First-principles data

CaSc4Ni5 (P4/mmm); r²SCAN; average Bader charge of Ca: 1.24 e; average Bader charge of Sc: 1.47 e; average Bader charge of Ni: -1.43 e
Cu2Ag5Au5 (C2/m); r²SCAN; average Bader charge of Cu: 0.29 e; average Bader charge of Ag: 0.15 e; average Bader charge of Au: -0.27 e